r2SCAN with spin–orbit coupling + Boltzmann transport with a constant relaxation time predicts that LaPtSn [P-62m] (r2SCAN structure) (remark: the same calculation in r2SCAN missed its lab check on Hall coefficients for a constant mean free path; the mean Hall coefficient's sign depends on the scattering that is assumed; so anisotropic that a polycrystal's value can lie far from the mean) has a low-field ordinary Hall constant at 295 K for a field applied along the a direction (positive if hole-like) of -1.74 ×10⁻¹⁰ m³/C, a low-field ordinary Hall coefficient RH at 295 K for B ∥ c of -2.77 ×10⁻¹⁰ m³/C and a 295 K ordinary Hall coeff. (low field, avg. over directions, − for electrons, + for holes) of -2.08 ×10⁻¹⁰ m³/C.

LAK + Boltzmann transport with a constant relaxation time predicts that B2 ruthenium aluminide (r2SCAN-relaxed structure) (remark: the same calculation in r2SCAN missed its lab check on Hall coefficients for a constant mean free path) has an ordinary RH at 295 K (low-field limit, negative if electron-like) of 1.15 ×10⁻¹⁰ m³/C.

r2SCAN with spin–orbit coupling + Boltzmann transport with a constant mean free path gives hexagonal InMg₃ [P6₃/mmc] (r2SCAN-relaxed structure) (remark: the same calculation in r2SCAN missed its lab check; the mean Hall coefficient's sign depends on the scattering that is assumed) a low-field ordinary Hall constant at 295 K for a field applied along the a direction (positive if hole-like) of -1.17 ×10⁻¹⁰ m³/C, a low-field ordinary Hall coefficient RH at 295 K for B ∥ c of -2.44 ×10⁻¹⁰ m³/C and a 295 K ordinary Hall coeff. (low field, avg. over directions, − for electrons, + for holes) of -1.59 ×10⁻¹⁰ m³/C.

LAK + Boltzmann transport with a constant relaxation time predicts that auricupride (AuCu₃) (r2SCAN-relaxed structure) (remark: the same calculation in r2SCAN missed its lab check on Hall coefficients for a constant mean free path; the mean Hall coefficient's sign depends on the scattering that is assumed) has an ordinary RH at 295 K (low-field limit, negative if electron-like) of 0.069 ×10⁻¹⁰ m³/C.

LAK + Boltzmann transport with a constant mean free path gives hexagonal Sn₃CuZr₅ [P6₃/mcm] (r2SCAN-relaxed structure) (remark: the same calculation in r2SCAN missed its lab check; a component's sign depends on the scattering that is assumed; may not be converged; so anisotropic that a polycrystal's value can lie far from the mean) a low-field ordinary Hall constant at 295 K for a field applied along the a direction (positive if hole-like) of 0.207 ×10⁻¹⁰ m³/C, a low-field ordinary Hall coefficient RH at 295 K for B ∥ c of 4.25 ×10⁻¹⁰ m³/C and a 295 K ordinary Hall coeff. (low field, avg. over directions, − for electrons, + for holes) of 1.56 ×10⁻¹⁰ m³/C.

r2SCAN + Boltzmann transport with a constant relaxation time gives cubic BeRh [Pm3̄m] (r2SCAN-relaxed structure) (remark: this method missed its lab check on Hall coefficients for a constant mean free path) an ordinary RH at 295 K (low-field limit, negative if electron-like) of 1.11 ×10⁻¹⁰ m³/C.

LAK + Boltzmann transport with a constant mean free path gives tetragonal RhNiP [P4/nmm] (r2SCAN-relaxed structure) (remark: the same calculation in r2SCAN missed its lab check; a component's sign depends on the scattering that is assumed) a low-field ordinary Hall constant at 295 K for a field applied along the a direction (positive if hole-like) of -2.53 ×10⁻¹⁰ m³/C, a low-field ordinary Hall coefficient RH at 295 K for B ∥ c of 1.40 ×10⁻¹⁰ m³/C and a 295 K ordinary Hall coeff. (low field, avg. over directions, − for electrons, + for holes) of -1.22 ×10⁻¹⁰ m³/C.

PBEsol + Boltzmann transport with a constant relaxation time gives Ti6Ge5 [Ibam] (r2SCAN structure, axes c < a < b) (remark: the same calculation in r2SCAN missed its lab check on Hall coefficients for a constant mean free path; the mean Hall coefficient's sign depends on the scattering that is assumed; so anisotropic that a polycrystal's value can lie far from the mean) a low-field ordinary Hall constant at 295 K for a field applied along the a direction (positive if hole-like) of 7.97 ×10⁻¹⁰ m³/C, an ordinary RH (B ∥ b, B → 0, 295 K) of -0.707 ×10⁻¹⁰ m³/C, a low-field ordinary Hall coefficient RH at 295 K for B ∥ c of 0.294 ×10⁻¹⁰ m³/C and a 295 K ordinary Hall coeff. (low field, avg. over directions, − for electrons, + for holes) of 2.52 ×10⁻¹⁰ m³/C.

r2SCAN with spin–orbit coupling + Boltzmann transport with a constant relaxation time gives monoclinic Ni₇Zr₂ [C2/m] (r2SCAN-optimized geometry with lattice parameters a < c < b) (remark: the same calculation in r2SCAN missed its lab check on Hall coefficients for a constant mean free path) a 295 K ordinary Hall coeff. (low field, avg. over directions, − for electrons, + for holes) of 2.38 ×10⁻¹⁰ m³/C.

LAK + Boltzmann transport with a constant relaxation time predicts that NiAs-type palladium antimonide (r2SCAN-relaxed structure) (remark: the same calculation in r2SCAN missed its lab check on Hall coefficients for a constant mean free path) has a low-field ordinary Hall constant at 295 K for a field applied along the a direction (positive if hole-like) of 0.423 ×10⁻¹⁰ m³/C, a low-field ordinary Hall coefficient RH at 295 K for B ∥ c of -1.14 ×10⁻¹⁰ m³/C and a 295 K ordinary Hall coeff. (low field, avg. over directions, − for electrons, + for holes) of -0.100 ×10⁻¹⁰ m³/C.

r2SCAN + Boltzmann transport with a constant relaxation time predicts that orthorhombic Sc₃P₂ [Pnma] (relaxed using the r2SCAN functional, b the shortest axis and c the longest) (remark: this method missed its lab check on Hall coefficients for a constant mean free path; the mean Hall coefficient's sign depends on the scattering that is assumed; so anisotropic that a polycrystal's value can lie far from the mean) has a low-field ordinary Hall constant at 295 K for a field applied along the a direction (positive if hole-like) of 0.208 ×10⁻¹⁰ m³/C, an ordinary RH (B ∥ b, B → 0, 295 K) of 3.38 ×10⁻¹⁰ m³/C, a low-field ordinary Hall coefficient RH at 295 K for B ∥ c of -1.53 ×10⁻¹⁰ m³/C and a 295 K ordinary Hall coeff. (low field, avg. over directions, − for electrons, + for holes) of 0.689 ×10⁻¹⁰ m³/C.

r2SCAN with spin–orbit coupling + Boltzmann transport with a constant relaxation time gives orthorhombic AlHf₃N [Cmcm] (r2SCAN-optimized geometry with lattice parameters a < c < b) (remark: the same calculation in r2SCAN missed its lab check on Hall coefficients for a constant mean free path; so anisotropic that a polycrystal's value can lie far from the mean) a low-field ordinary Hall constant at 295 K for a field applied along the a direction (positive if hole-like) of 13.2 ×10⁻¹⁰ m³/C, an ordinary RH (B ∥ b, B → 0, 295 K) of 0.809 ×10⁻¹⁰ m³/C, a low-field ordinary Hall coefficient RH at 295 K for B ∥ c of -2.33 ×10⁻¹⁰ m³/C and a 295 K ordinary Hall coeff. (low field, avg. over directions, − for electrons, + for holes) of 3.91 ×10⁻¹⁰ m³/C.

PBEsol + Boltzmann transport with a constant relaxation time gives cubic InPtLi₂ [F4̄3m] (r2SCAN-relaxed structure) (remark: the same calculation in r2SCAN missed its lab check on Hall coefficients for a constant mean free path; the mean Hall coefficient's sign depends on the scattering that is assumed) an ordinary RH at 295 K (low-field limit, negative if electron-like) of 0.813 ×10⁻¹⁰ m³/C.

r2SCAN + Boltzmann transport with a constant relaxation time predicts that LaRu2P2 [I4/mmm] (r2SCAN structure) (remark: this method missed its lab check on Hall coefficients for a constant mean free path) has a low-field ordinary Hall constant at 295 K for a field applied along the a direction (positive if hole-like) of 2.00 ×10⁻¹⁰ m³/C, a low-field ordinary Hall coefficient RH at 295 K for B ∥ c of -4.63 ×10⁻¹⁰ m³/C and a 295 K ordinary Hall coeff. (low field, avg. over directions, − for electrons, + for holes) of -0.210 ×10⁻¹⁰ m³/C.

LAK + Boltzmann transport with a constant relaxation time gives D022 TaNi3 [I4/mmm] (r2SCAN structure) (remark: the same calculation in r2SCAN missed its lab check on Hall coefficients for a constant mean free path) a low-field ordinary Hall constant at 295 K for a field applied along the a direction (positive if hole-like) of 1.77 ×10⁻¹⁰ m³/C, a low-field ordinary Hall coefficient RH at 295 K for B ∥ c of 3.41 ×10⁻¹⁰ m³/C and a 295 K ordinary Hall coeff. (low field, avg. over directions, − for electrons, + for holes) of 2.32 ×10⁻¹⁰ m³/C.

LAK + Boltzmann transport with a constant relaxation time gives tetragonal Sn₂Ni₄Ca [I4/mcm] (r2SCAN-relaxed structure) (remark: the same calculation in r2SCAN missed its lab check on Hall coefficients for a constant mean free path; so anisotropic that a polycrystal's value can lie far from the mean) a low-field ordinary Hall constant at 295 K for a field applied along the a direction (positive if hole-like) of -0.045 ×10⁻¹⁰ m³/C, a low-field ordinary Hall coefficient RH at 295 K for B ∥ c of -4.20 ×10⁻¹⁰ m³/C and a 295 K ordinary Hall coeff. (low field, avg. over directions, − for electrons, + for holes) of -1.43 ×10⁻¹⁰ m³/C.

r2SCAN with spin–orbit coupling + Boltzmann transport with a constant relaxation time predicts that trigonal Cu₂HfP₂ [P3̄m1] (r2SCAN-relaxed structure) (remark: the same calculation in r2SCAN missed its lab check on Hall coefficients for a constant mean free path; the mean Hall coefficient's sign depends on the scattering that is assumed) has a low-field ordinary Hall constant at 295 K for a field applied along the a direction (positive if hole-like) of -6.55 ×10⁻¹⁰ m³/C, a low-field ordinary Hall coefficient RH at 295 K for B ∥ c of 21.7 ×10⁻¹⁰ m³/C and a 295 K ordinary Hall coeff. (low field, avg. over directions, − for electrons, + for holes) of 2.88 ×10⁻¹⁰ m³/C.

r2SCAN with spin–orbit coupling + Boltzmann transport with a constant mean free path gives L10 RhV (r2SCAN-relaxed structure) (remark: the same calculation in r2SCAN missed its lab check; the lattice has imaginary phonons at 295 K in one or more functionals) a low-field ordinary Hall constant at 295 K for a field applied along the a direction (positive if hole-like) of 0.896 ×10⁻¹⁰ m³/C, a low-field ordinary Hall coefficient RH at 295 K for B ∥ c of 0.437 ×10⁻¹⁰ m³/C and a 295 K ordinary Hall coeff. (low field, avg. over directions, − for electrons, + for holes) of 0.743 ×10⁻¹⁰ m³/C.

r2SCAN + Boltzmann transport with a constant relaxation time gives hexagonal titanium phosphide [P6₃/mmc] (r2SCAN-relaxed structure) (remark: this method missed its lab check on Hall coefficients for a constant mean free path; the mean Hall coefficient's sign depends on the scattering that is assumed) a low-field ordinary Hall constant at 295 K for a field applied along the a direction (positive if hole-like) of 2.39 ×10⁻¹⁰ m³/C, a low-field ordinary Hall coefficient RH at 295 K for B ∥ c of -1.19 ×10⁻¹⁰ m³/C and a 295 K ordinary Hall coeff. (low field, avg. over directions, − for electrons, + for holes) of 1.20 ×10⁻¹⁰ m³/C.

PBEsol + Boltzmann transport with a constant mean free path predicts that hexagonal Ni₂SrGe [P6₃/mmc] (r2SCAN-relaxed structure) (remark: the same calculation in r2SCAN missed its lab check; so anisotropic that a polycrystal's value can lie far from the mean) has a low-field ordinary Hall constant at 295 K for a field applied along the a direction (positive if hole-like) of -1.14 ×10⁻¹⁰ m³/C, a low-field ordinary Hall coefficient RH at 295 K for B ∥ c of 0.583 ×10⁻¹⁰ m³/C and a 295 K ordinary Hall coeff. (low field, avg. over directions, − for electrons, + for holes) of -0.565 ×10⁻¹⁰ m³/C.

r2SCAN with spin–orbit coupling + Boltzmann transport with a constant mean free path predicts that tetragonal CuNb₄Si [P4/mcc] (r2SCAN-relaxed structure) (remark: the same calculation in r2SCAN missed its lab check; the mean Hall coefficient's sign depends on the scattering that is assumed; so anisotropic that a polycrystal's value can lie far from the mean) has a low-field ordinary Hall constant at 295 K for a field applied along the a direction (positive if hole-like) of -1.34 ×10⁻¹⁰ m³/C, a low-field ordinary Hall coefficient RH at 295 K for B ∥ c of 2.91 ×10⁻¹⁰ m³/C and a 295 K ordinary Hall coeff. (low field, avg. over directions, − for electrons, + for holes) of 0.079 ×10⁻¹⁰ m³/C.

r2SCAN + Boltzmann transport with a constant relaxation time predicts that tetragonal Ta₅Ge₃ [I4/mcm] (r2SCAN-relaxed structure) (remark: this method missed its lab check on Hall coefficients for a constant mean free path; the mean Hall coefficient's sign depends on the scattering that is assumed) has a low-field ordinary Hall constant at 295 K for a field applied along the a direction (positive if hole-like) of -8.56 ×10⁻¹⁰ m³/C, a low-field ordinary Hall coefficient RH at 295 K for B ∥ c of 11.7 ×10⁻¹⁰ m³/C and a 295 K ordinary Hall coeff. (low field, avg. over directions, − for electrons, + for holes) of -1.81 ×10⁻¹⁰ m³/C.

r2SCAN with spin–orbit coupling + Boltzmann transport with a constant mean free path predicts that SrNi2Ge2 [I4/mmm] (r2SCAN structure) (remark: the same calculation in r2SCAN missed its lab check) has a low-field ordinary Hall constant at 295 K for a field applied along the a direction (positive if hole-like) of 0.168 ×10⁻¹⁰ m³/C, a low-field ordinary Hall coefficient RH at 295 K for B ∥ c of 0.439 ×10⁻¹⁰ m³/C and a 295 K ordinary Hall coeff. (low field, avg. over directions, − for electrons, + for holes) of 0.259 ×10⁻¹⁰ m³/C.

r2SCAN with spin–orbit coupling + Boltzmann transport with a constant mean free path gives Pd5B2 [C2/c] (r2SCAN structure, axes b < c < a) (remark: the same calculation in r2SCAN missed its lab check; a component's sign depends on the scattering that is assumed) a 295 K ordinary Hall coeff. (low field, avg. over directions, − for electrons, + for holes) of 1.03 ×10⁻¹⁰ m³/C.